Calculated properties

| compound | space group | system | theory | remark | axial ⁹¹Zr hyperfine coupling b (A∥ = a + 2b) [MHz] |
|---|---|---|---|---|---|
| monoclinic ZrO2 | P21/c | Ag on Zr's site, charge +2, spin 1/2, about C1 symmetry, nucleus: Zr with 7 O at 2.03 to 2.28 Å, 2.17 Å from the atom with the most spin | HSE06 hybrid DFT | a lower, rearranged state exists; the isotropic part lacks core polarization | -0.44 |